Calculated properties

crystal & symmetry & method & result \\
\hline
Mo4CoNi3Si4 & Pm & GGA-PBEsol & average volume per atom 12.4 Å3/atom \\
TaCr$_{2}$BC & Pmc2$_{1}$ & r2SCAN meta-GGA & average DOS within approximately ±0.2 eV of the Fermi level 0.737 states/eV per atom \\
YAl & Cmcm & MACE-MPA-0 (machine-learned potential) & Voigt–Reuss–Hill shear modulus 28.56 GPa; isotropic Young's modulus in the Voigt–Reuss–Hill (VRH) scheme 71.33 GPa; isotropic Poisson ratio (VRH) 0.249; polycrystalline longitudinal sound velocity 4.650 km/s; speed of sound (shear waves, polycrystal) 2.689 km/s; elastic Debye temperature θ$_{D}$ 306.5 K \\
Sb$_{2}$AsO$_{2}$ & C2/m & r2SCAN+D3(BJ) & mean first-shell distance ⟨R⟩ for the O site 2.138 Å \\